At the GAM level, a neutral Si vacancy (next to 3 Hf, 1 Si and 5 Ta) in Hf2Ta3Si4 (P21/c, monoclinic) (36-atom cell, chemical potentials of the pure elements) (remark: doubtful: it includes the strain energy of another functional's geometry) shows a formation energy E_f of 4.3 eV.

According to optB86b-vdW, a neutral Se vacancy (next to 1 Cd and 3 Mg) in Mg2Cd4S3Se3 (P3m1) (48-atom cell, from the pure elements) (remark: doubtful: it includes the strain energy of another functional's geometry) has a formation energy E_f of 3.3 eV.

At the LDA level, a neutral Sc antisite on the Y site (site 3 of 4) in YScN2 (Pmm2, orthorhombic) (32-atom cell, chemical potentials of the pure elements) (remark: doubtful: it includes the strain energy of another functional's geometry) shows a formation energy E_f of 0.0 eV.

At the MACE-MPA-0 (machine-learned potential) level, a neutral C-on-N antisite in CrTiCN (P-1) (32-atom cell, from the pure elements) (remark: doubtful) shows a formation energy E_f of 1.4 eV.

At the r2SCAN level, a neutral Ag antisite on the Ta site in Ta2AgAl3 (P63/mmc, hexagonal) (36-atom cell, chemical potentials of the pure elements) shows a formation energy E_f of 2.2 eV.

At the PBEsol level, a neutral Ga antisite on the Al site in Ga3AlN4 (Pmm2, orthorhombic) (32-atom cell, chemical potentials of the pure elements) shows a formation energy E_f of 1.7 eV.

According to r2SCAN, a neutral Pb vacancy (next to 4 Se and 2 Te) in Mg2Pb2Se3Te (P1) (32-atom cell, from the pure elements) has a formation energy E_f of 2.2 eV.

According to LDA, a neutral Hf vacancy (12-fold site) in Hf6PtAl2 (P-62m) (27-atom cell, from the pure elements) (remark: doubtful: it includes the strain energy of another functional's geometry) has a formation energy E_f of 3.5 eV.